First-principles data

At the vdW-DF3-opt1 level, tetragonal YZr2Pt9 in P4/mmm shows a N(E) within ~0.4 eV of E_F of 0.361 states/eV per atom. According to vdW-DF-C09, tetragonal SrPdMnGe2 in I-4m2 has a N(E) within ~0.4 eV of E_F of 0.538 states/eV per atom, a spin polarization near the Fermi level of 12.58 % and a largest atomic spin magnetic moment of 3.310 μB. At the PBEsol level, trigonal Hf3ZrC2S2 in P3m1 shows a N(E) within ~0.4 eV of E_F of 0.199 states/eV per atom. At the r²SCAN+SOC level, monoclinic La2Ir2Cu in C2/m shows a N(E) within ~0.4 eV of E_F of 0.592 states/eV per atom. According to PBEsol, orthorhombic La3Pd2Au3 in Cmcm has a N(E) within ~0.4 eV of E_F of 0.533 states/eV per atom, a VRH shear modulus G of 24.48 GPa, an isotropic Young's modulus in the Voigt–Reuss–Hill (VRH) scheme of 67.09 GPa, a Poisson's ratio from the Hill-averaged bulk and shear moduli of 0.370, a polycrystalline longitudinal sound velocity of 3.291 km/s and a transverse sound velocity v_t of the polycrystalline aggregate of 1.493 km/s. According to LDA, tetragonal CaAg2Zn2 in I4/mmm has a N(E) within ~0.4 eV of E_F of 0.440 states/eV per atom. According to LDA, a neutral Al interstitial in Mg9In2Al in P4/mmm (48-atom cell) has a N(E) within ~0.4 eV of E_F of 0.371 states/eV per atom. According to HSE06, a neutral Hf-on-Sc antisite in ScHfN in P3m1 (27-atom cell) has a N(E) within ~0.4 eV of E_F of 0.514 states/eV per atom. At the HSE06 level, hexagonal ZrPd6Si4 in P-6m2 shows a N(E) within ~0.4 eV of E_F of 0.314 states/eV per atom. At the LDA level, KV2Br5Cl in Cm shows a N(E) within ~0.4 eV of E_F of 0.707 states/eV per atom, a spin polarization near the Fermi level of 100 % and a largest atomic spin magnetic moment of 2.364 μB. According to SCAN, a substitutional Bi impurity at the Ti site in MoSi2-type Ti2Pd (25% Bi) has a N(E) within ~0.4 eV of E_F of 0.879 states/eV per atom. At the rVV10 level, a substitutional Cd impurity at the In site (site 1 of 2) in rhombohedral In3Te4 in R-3m (1 in 12) (remark: doubtful) shows a N(E) within ~0.4 eV of E_F of 0.344 states/eV per atom. According to AM05, a substitutional Au impurity at the Cu site (5-fold site) in tetragonal Sr2MnCu3As4 in P-4m2 (16.7% Au) (remark: not the ground state) has a N(E) within ~0.4 eV of E_F of 0.357 states/eV per atom, a spin polarization near the Fermi level of -19.70 %, a net μ_spin per cell of 9.094 μB and a largest atomic spin magnetic moment of 3.799 μB. According to HSE06, Heusler TiPd2In has a N(E) within ~0.4 eV of E_F of 0.582 states/eV per atom. According to BLYP, orthorhombic WCrO4 in Cmmm (remark: not the ground state) has a N(E) within ~0.4 eV of E_F of 0.272 states/eV per atom, a spin polarization near the Fermi level of -1.41 % and a largest atomic spin magnetic moment of 2.774 μB. According to r2SCAN, a substitutional P impurity at the As site in rhombohedral Rb4PtAs2 in R-3m (1 in 8) has a N(E) within ~0.4 eV of E_F of 0.697 states/eV per atom. At the r²SCAN+SOC level, TiRhCu4 in F-43m shows a N(E) within ~0.4 eV of E_F of 0.621 states/eV per atom. At the LAK level, orthorhombic Ta5VRhNi in Pmm2 shows a N(E) within ~0.4 eV of E_F of 0.777 states/eV per atom. At the r2SCAN level, a substitutional O impurity at the N site (site 3 of 3) in hexagonal Hf2MoN3 in P-6m2 (1 in 24) shows a N(E) within ~0.4 eV of E_F of 0.500 states/eV per atom. At the BLYP level, the neutral Al vacancy (12-fold site) in monoclinic UFe4Al8 in C2/m (26-atom cell) shows a N(E) within ~0.4 eV of E_F of 1.000 states/eV per atom, a spin polarization near the Fermi level of 17.38 %, a net μ_spin per cell of 12.42 μB and a largest atomic spin magnetic moment of 1.437 μB. According to PBEsol, a substitutional Se impurity at the As site (next to 6 In) in orthorhombic In5AlAs3Sb3 in Amm2 (1 in 12) has a N(E) within ~0.4 eV of E_F of 0.367 states/eV per atom. At the LDA level, orthorhombic Mo2C in Pnnm (remark: doubtful: the average over energy may be far from the value at the Fermi level itself, and can even change the other way) shows a N(E) within ~0.4 eV of E_F of 0.585 states/eV per atom. According to OFR2, Se substituting for Te in Ni5InTe in P4/mmm (1 in 4) has a N(E) within ~0.4 eV of E_F of 0.629 states/eV per atom. According to HSE03, tetragonal La2Ag3InAl4 in P-4m2 has a N(E) within ~0.4 eV of E_F of 0.403 states/eV per atom.